Calculated properties

Compound; Space group; Method; Result
orthorhombic intermetallic RuRhPtAl₃; Amm2, no. 38; HSE06 hybrid DFT; electronic density of states near the Fermi level (within about 0.2 eV) 0.152 states/eV per atom
monoclinic manganese chromium cobalt germanide MnCrCo₂Ge₂; C2/m, no. 12; r2SCAN meta-GGA; magnetization M 1.29 μB per atom